Simulation summary

41° asymmetric boundary in hcp ruthenium where an (1 0 -1 -2) plane meets an (-1 6 -5 -16) plane by PBEsol + Landauer transport (remark: the same calculation in r2SCAN missed its lab check) → area-specific resistance 0.695 fΩ m², mean electron reflection probability for incidence from the (1 0 -1 -2) grain 54.6 %, mean electron reflection probability for incidence from the (-1 6 -5 -16) grain 55.1 %, areal Landauer conductance 0.7884 ×10¹⁵ S/m²
(11-21) twin GB in TaN (WC prototype) by PBEsol + SOC + Landauer transport (remark: the same calculation in r2SCAN missed its lab check on pure metals' clean boundaries; sensitive to the cell, as the crystal has few channels; may not be converged) → area-specific resistance 272 fΩ m², average probability of electron reflection 82.1 %, areal Landauer conductance 0.003020 ×10¹⁵ S/m²
the Σ3 (111) twin boundary in B20 CoSi by r²SCAN + Landauer transport (remark: this method missed its lab check on pure metals' clean boundaries; sensitive to the cell, as the crystal has few channels; may not be converged) → area-specific resistance 97.4 fΩ m², average probability of electron reflection 86.8 %, areal Landauer conductance 0.008913 ×10¹⁵ S/m²
the Σ5 (110)/(7-10)[001] asymmetric tilt grain boundary in fcc Ir by PBEsol + Landauer transport (remark: the same calculation in r2SCAN missed its lab check) → area-specific resistance 0.674 fΩ m², mean electron reflection probability for incidence from the (110) grain 57.7 %, mean electron reflection probability for incidence from the (7-10) grain 58.0 %, areal Landauer conductance 0.8591 ×10¹⁵ S/m²
hcp Ru(0001) / 4 atomic planes of fcc Al(111) / hcp Ru(0001) junction, stack given from the bottom up, maximum strain 2.8%, parallel close-packed rows by LAK + Landauer transport (remark: the same calculation in r2SCAN missed its lab check on sharp joins of pure metals; an idealized interface) → area-specific resistance 1.65 fΩ m², average probability of electron reflection 73.5 %, areal Landauer conductance 0.4454 ×10¹⁵ S/m²
Σ27 (552)[1-10] symmetric tilt grain boundary in fcc Al by r²SCAN + Landauer transport (remark: this method missed its lab check) → area-specific resistance 0.442 fΩ m², average probability of electron reflection 37.9 %, areal Landauer conductance 0.8562 ×10¹⁵ S/m²
the Σ51 (117)[1-10] symmetric tilt grain boundary in rock-salt TiN by LAK + Landauer transport (remark: the same calculation in r2SCAN missed its lab check on pure metals' clean boundaries) → area-specific resistance 1.82 fΩ m², average probability of electron reflection 67.9 %, areal Landauer conductance 0.3738 ×10¹⁵ S/m²
the (11-23)[1-100] symmetric tilt grain boundary in AlB2-type TiB2 by LAK + Landauer transport (remark: the same calculation in r2SCAN missed its lab check on pure metals' clean boundaries) → area-specific resistance 5.47 fΩ m², average probability of electron reflection 64.2 %, areal Landauer conductance 0.1174 ×10¹⁵ S/m²
(112)[1-10] symmetric tilt grain boundary in θ-CuAl2 by r²SCAN + Landauer transport (remark: this method missed its lab check on pure metals' clean boundaries; may include another fault beside the boundary; a lower structure may exist) → area-specific resistance 0.589 fΩ m², average probability of electron reflection 37.0 %, areal Landauer conductance 0.6270 ×10¹⁵ S/m²
Mo (bcc)/RuAl (CsCl prototype) junction with both layers (110)-oriented, bottom layer named first, 11:6 surface-cell coincidence, residual strain ≤ 0.6%, close-packed rows at 9° to those of the preceding crystal by r²SCAN + Landauer transport (remark: this method missed its lab check on sharp joins of pure metals; an idealized interface; it has moments that may be an artifact) → area-specific resistance 1.18 fΩ m², average reflection probability R for electrons incident from the lower Mo side 56.5 %, ⟨R⟩ from the top RuAl side 62.8 %, areal Landauer conductance 0.5047 ×10¹⁵ S/m²
bcc molybdenum (110) junction with an approximately 10 Å thick melt-quenched W2N film at the interface, lowest-E of 3 small models, layers in order from the bottom up, parallel close-packed rows by LAK + Landauer transport (remark: the same calculation in r2SCAN missed its lab check on sharp joins of pure metals; a learned potential made the glass; the film has reacted with the leads) → area-specific resistance 3.26 fΩ m², average probability of electron reflection 78.4 %, areal Landauer conductance 0.2406 ×10¹⁵ S/m²
(22-41) twin GB in MoP (WC prototype) by LAK + Landauer transport (remark: the same calculation in r2SCAN missed its lab check on pure metals' clean boundaries) → area-specific resistance 3.86 fΩ m², average probability of electron reflection 69.8 %, areal Landauer conductance 0.1809 ×10¹⁵ S/m²
asymmetric 44.4° grain boundary (1 -11 5)/(-1 -1 1) (Σ21) in L12 Al3Sc by LAK + Landauer transport (remark: the same calculation in r2SCAN missed its lab check on pure metals' clean boundaries) → area-specific resistance 1.94 fΩ m², mean electron reflection probability for incidence from the (1 -11 5) grain 53.2 %, mean electron reflection probability for incidence from the (-1 -1 1) grain 50.7 %, areal Landauer conductance 0.2672 ×10¹⁵ S/m²
Σ3 (111)[1-10] symmetric tilt grain boundary in rock-salt ZrN by r²SCAN + Landauer transport (remark: this method missed its lab check on pure metals' clean boundaries; may not be converged) → area-specific resistance 0.688 fΩ m², average probability of electron reflection 44.5 %, areal Landauer conductance 0.6472 ×10¹⁵ S/m²
the hcp Os(0001) / fcc Rh(111) junction, listed from the bottom up, strained by up to 0.9%, close-packed rows parallel by PBEsol + SOC + Landauer transport (remark: the same calculation in r2SCAN missed its lab check; an idealized interface) → area-specific resistance 0.465 fΩ m², average reflection probability R for electrons incident from the lower Os side 32.6 %, ⟨R⟩ for electrons impinging from the top Rh lead 55.6 %, areal Landauer conductance 0.9468 ×10¹⁵ S/m²
Σ21 (4-21)[11-2] symmetric tilt grain boundary in rock-salt TiC by r²SCAN + Landauer transport (remark: this method missed its lab check on pure metals' clean boundaries) → area-specific resistance 12.4 fΩ m², average probability of electron reflection 80.0 %, areal Landauer conductance 0.06447 ×10¹⁵ S/m²